Computed values

Sn<sub>2</sub>In<sub>3</sub>Ag<sub>4</sub> (C2/m) by r²SCAN => Ag 4d electron count per atom (filled states) 9.8, normalized first moment of the occupied Ag 4d projected density of states about E<sub>F</sub> -5.27 eV, In 5s electron count per atom (filled states) 1.4, normalized first moment of the occupied In 5s projected density of states about E<sub>F</sub> -5.20 eV, In 5p electron count per atom (filled states) 2.0, normalized first moment of the occupied In 5p projected density of states about E<sub>F</sub> -3.47 eV
SnInCa<sub>2</sub> (P4/mmm) by r²SCAN => Sn 5p electron count per atom (filled states) 3.6, normalized first moment of the occupied Sn 5p projected density of states about E<sub>F</sub> -1.82 eV
AgGeO<sub>5</sub>As (C2/c) by r²SCAN => Ag 4d electron count per atom (filled states) 9.9, VBM-referenced center of mass of the occupied Ag 4d partial DOS -1.17 eV, Ge 4s electron count per atom (filled states) 0.6, VBM-referenced center of mass of the occupied Ge 4s partial DOS -9.59 eV, Ge 4p electron count per atom (filled states) 1.0, VBM-referenced center of mass of the occupied Ge 4p partial DOS -6.66 eV
Pb<sub>2</sub>AgCsCl<sub>7</sub> (I-4m2) by r²SCAN+rVV10 => Pb 6p electron count per atom (filled states) 1.4, Cl 3p electron count per atom (filled states) 5.5, normalized first moment of the occupied Cl 3p projected density of states about E<sub>F</sub> -2.30 eV
MnCo<sub>2</sub>Te<sub>3</sub> (P2<sub>1</sub>/m) by r²SCAN+rVV10 => Te 5p electron count per atom (filled states) 4.4, normalized first moment of the occupied Te 5p projected density of states about E<sub>F</sub> -3.20 eV
SnAg<sub>4</sub>Ba<sub>2</sub>Ge<sub>3</sub> (P-4m2) by r²SCAN => Ba 5p electron count per atom (filled states) 6.0, normalized first moment of the occupied Ba 5p projected density of states about E<sub>F</sub> -13.43 eV, Ag 4d electron count per atom (filled states) 9.8, normalized first moment of the occupied Ag 4d projected density of states about E<sub>F</sub> -4.99 eV, Sn 5s electron count per atom (filled states) 1.6, normalized first moment of the occupied Sn 5s projected density of states about E<sub>F</sub> -7.10 eV
Zn<sub>2</sub>Au<sub>3</sub>Sr (Cmcm) by r²SCAN => Au 5d electron count per atom (filled states) 9.8, normalized first moment of the occupied Au 5d projected density of states about E<sub>F</sub> -4.79 eV, Zn 3d electron count per atom (filled states) 10, normalized first moment of the occupied Zn 3d projected density of states about E<sub>F</sub> -7.61 eV
FeSnCl4 (P21/c) by r²SCAN+U+rVV10 => Fe 3d electron count per atom (filled states) 6.2, VBM-referenced center of mass of the occupied Fe 3d partial DOS -3.68 eV, Sn 5s electron count per atom (filled states) 1.9, VBM-referenced center of mass of the occupied Sn 5s partial DOS -4.77 eV, Sn 5p electron count per atom (filled states) 1.3, Cl 3p electron count per atom (filled states) 5.5
Cr<sub>2</sub>ScGeS<sub>6</sub> (R3) by r²SCAN => S 3p electron count per atom (filled states) 4.7, normalized first moment of the occupied S 3p projected density of states about E<sub>F</sub> -3.78 eV
Ac4Ir2Se (R-3m) by r²SCAN+rVV10 => Se 4p electron count per atom (filled states) 4.5, normalized first moment of the occupied Se 4p projected density of states about E<sub>F</sub> -3.53 eV
AlTi<sub>4</sub>Ge<sub>6</sub>Si (I-4m2) by r²SCAN => Ti 3d electron count per atom (filled states) 3.1, normalized first moment of the occupied Ti 3d projected density of states about E<sub>F</sub> -2.01 eV, Al 3p electron count per atom (filled states) 2.1, normalized first moment of the occupied Al 3p projected density of states about E<sub>F</sub> -4.68 eV, Ge 4s electron count per atom (filled states) 1.4, normalized first moment of the occupied Ge 4s projected density of states about E<sub>F</sub> -8.99 eV
InCuMgY (F-43m) by r²SCAN => Y 4d electron count per atom (filled states) 2.5, normalized first moment of the occupied Y 4d projected density of states about E<sub>F</sub> -2.23 eV, Cu 3d electron count per atom (filled states) 9.8, normalized first moment of the occupied Cu 3d projected density of states about E<sub>F</sub> -2.91 eV, In 5s electron count per atom (filled states) 1.3, normalized first moment of the occupied In 5s projected density of states about E<sub>F</sub> -6.13 eV